DFT results

r2SCAN-L gives Zn2SSe (R3m, No. 160) (+1% isotropic strain within the (0001) plane) a volume of 21.5 Å³/atom.
PET-OMat-S (machine-learned potential) gives HfNbV2C4 (P2/m, No. 10) (remark: without LO-TO splitting) a highest zone-center phonon frequency of 689 cm-1.
r2SCAN meta-GGA gives YNi2Si2 (I4/mmm, No. 139) (+1% isotropic strain within the (110) plane) a strain normal to the (110) plane of -0.861 %.
DFT (PBEsol) gives HfZrPtN (P-6m2, No. 187) a bulk modulus of 204 GPa.